{"formula": "MgZr5N6", "sg": "C2/m", "case": "dilute Cd solute", "xc": "DFT (r2SCAN)", "heat of solution of cadmium on the zirconium sublattice [eV]": 1.75, "E_sol(Cd_Zr) at the solubility limit [eV]": 1.75, "misfit volume of substitutional cadmium on the zirconium sublattice [Å^3]": 2.6}